First-principles data

formula  symmetry  theory  remark  E_form [eV per atom]  measured
PbTiS2Se2  P3m1, #156  r2SCAN-L  doubtful: it includes the strain energy of another functional's geometry  -0.67  -
HfGa2  P6/mmm  r2SCAN+SOC  -  -0.38  -
Ir3Si  I4/mcm, #140  PET-OMAD-S (machine-learned potential)  -  -0.41  formation enthalpy = -36.7 kcal/mol (298 K)
Cd3HgSTe3  R3m  PET-OMAD-S (machine-learned potential)  -  -0.34  -
MgO2  Pa-3  DFT-LDA  doubtful: it includes the strain energy of another functional's geometry  -1.92  formation enthalpy = -148.9 kcal/mol (298 K)
Sc2WC2  C2/c  optB86b-vdW  doubtful: it includes the strain energy of another functional's geometry  -0.57  -
Pt2CuB  P-3m1  r²SCAN  -  -0.12  -
Cd3Zn3S4Se2  P3m1, #156  PET-MAD-S 1.6 (machine-learned potential)  -  -0.86  -
HgAlTeI  P3m1, #156  SevenNet-0 (machine-learned potential)  doubtful: it relaxed to a cell whose proportions differ from the given one's by over 8%  -0.45  -
MgCd2Zn2O5  Imm2  GGA-PBEsol  -  -1.50  -
BaIr2Ni  R3m, #160  vdW-DF-C09  doubtful: it includes the strain energy of another functional's geometry  -0.04  -
WFe4  I4/mmm, #139  SCAN  doubtful: it includes the strain energy of another functional's geometry  0.03  -
ScCuSn  P63mc  GGA-PBEsol  -  -0.60  -
YNiGa2  R-3m  HSE  -  -0.64  -
CaFe2S4  I4/m, #87  HSE  -  -1.02  -
Au4Se4Br3F  P1  PET-MAD-S 1.6 (machine-learned potential)  -  -0.33  -
Be4ZrTi  Immm, #71  HSE  -  -0.17  -
EuAg4Sb2  R-3m, #166  r²SCAN  -  -0.37  -
TiV3Ru4  P4/mmm, #123  HSE  doubtful: the cells may be in different spin or electronic states, so their differences needn't come from the stated change  -0.49  -
Ca4GeS5  I4, #79  MS1  doubtful: the cell isn't fully relaxed  -1.86  -
SrAl2Zn2Ga2  R-3m, #166  optB88-vdW  doubtful: it includes the strain energy of another functional's geometry  -0.21  -
Y4AuZn  P4/mmm  SevenNet-0 (machine-learned potential)  -  -0.43  -
Ca6Mg2N  Fm-3m, #225  r²SCAN  -  -0.36  -
CaZr2Ag2  I4/mmm  r²SCAN  -  0.08  -